DFT results

Se₁₀Sn₂TiZr₂ (#156), antimony substitutional on tin (site 1 of 2), 1/6 substitution by r²SCAN+D3(BJ) => computed HOMO-LUMO gap 0.000 eV
Al₂Ga₄GeIn₆Sb₁₁ (#42) by optB86b-vdW => computed HOMO-LUMO gap 0.000 eV
In3Ga2N5 (Imm2), Sb substituting for N (site 3 of 3), 1 in 15 by DFT-LDA => computed HOMO-LUMO gap 0.000 eV
CaF₆Mn (#148), neutral manganese self-interstitial, supercell of 32 atoms by HSE06 hybrid DFT => computed HOMO-LUMO gap 0.249 eV, total spin moment per cell 19 μ_B, maximum spin magnetic moment on a single atom 4.108 μ_B
Li₇O₆Ta (#146), indium substitutional on lithium (site 1 of 3), 1/14 substitution by DD-RSH-CAM => computed HOMO-LUMO gap 4.042 eV
21R-SiC (R3m), Bi substituting for Si (site 2 of 7), 14.3% Bi by DD-RSH-CAM => computed HOMO-LUMO gap 0.583 eV, total spin moment per cell 1 μ_B, maximum spin magnetic moment on a single atom 0.487 μ_B
Zr3Ni4Sb2As2 (Fmm2), neutral As-on-Ni antisite, 33-atom cell by r²SCAN+rVV10 => computed HOMO-LUMO gap 0.000 eV
Sr6CSeCl6 (P4/mmm), neutral C-on-Cl antisite (site 1 of 3), 28-atom cell by vdW-DF2 => computed HOMO-LUMO gap 0.000 eV
Li2ZnGeSe4 (Pc), Br substituting for Se (site 3 of 4), 1 in 16 by DD-PBE0 => computed HOMO-LUMO gap 1.369 eV, total spin moment per cell 1 μ_B, maximum spin magnetic moment on a single atom 0.237 μ_B
C₄HgN₄Rb₂ (#141), neutral interstitial oxygen atom, supercell of 44 atoms by DD-r²SCANH => computed HOMO-LUMO gap 7.628 eV, total spin moment per cell 2 μ_B, maximum spin magnetic moment on a single atom 1.924 μ_B
BGa₄InP₆ (#156), germanium substitutional on phosphorus (site 5 of 6), 1/24 substitution by HSE06 hybrid DFT => computed HOMO-LUMO gap 0.000 eV
β-Ga₂O₃, phosphorus substitutional on gallium (6-fold site), 1/16 substitution by HSE06 hybrid DFT => computed HOMO-LUMO gap 2.214 eV
AsCaOSc (#51) by r²SCAN+D3(BJ)-ATM => computed HOMO-LUMO gap 0.069 eV
Ag₂CdSSnTe₃ (#8) by DFT-LDA (remark: doubtful: the k-points may have missed a band edge, or a crossing of bands) => computed HOMO-LUMO gap 0.055 eV
Na2LiTlCl6 (R3) by PBEsol+D3(BJ) => computed HOMO-LUMO gap 2.688 eV
FePtSb₂Ti₂ (#43), silicon substitutional on antimony, 1/8 substitution by TPSSh => computed HOMO-LUMO gap 0.000 eV, total spin moment per cell 1 μ_B
Hf2TiS4Se2 (P-3m1), As substituting for Se, 1 in 8 by rev-vdW-DF2 => computed HOMO-LUMO gap 0.000 eV
Cr3GaHfSe8 (R3m), neutral Se vacancy (next to 2 Cr and 1 Hf), 26-atom cell by TPSSh (remark: doubtful: the moment doesn't fit the electron count, so bands are partly filled on this k-mesh) => computed HOMO-LUMO gap 0.000 eV, total spin moment per cell 19.49 μ_B, maximum spin magnetic moment on a single atom 3.571 μ_B
AlAs₈Ga₃In₄ (#6), neutral gallium-on-arsenic antisite defect (site 2 of 8), supercell of 32 atoms by r2SCAN meta-GGA => computed HOMO-LUMO gap 0.000 eV
CsIn₃ (#22) by r2SCAN meta-GGA => computed HOMO-LUMO gap 0.150 eV
ordered InTe₀.₅Se₀.₅ (#187) by rev-vdW-DF2 => computed HOMO-LUMO gap 0.000 eV
Ba₄Bi₂O (#11), neutral bismuth-site vacancy (8-fold site), supercell of 28 atoms by GGA-PBEsol (remark: doubtful: the moment doesn't fit the electron count, so bands are partly filled on this k-mesh) => computed HOMO-LUMO gap 0.000 eV
CdSe (Fm-3m), Bi substituting for Se, 1 in 16 by optB88-vdW => computed HOMO-LUMO gap 0.000 eV
Ge₂S₃Sn₄Te₃ (#6), neutral tin-on-tellurium antisite defect (next to 6 Sn), supercell of 24 atoms by HSE06 hybrid DFT => computed HOMO-LUMO gap 0.000 eV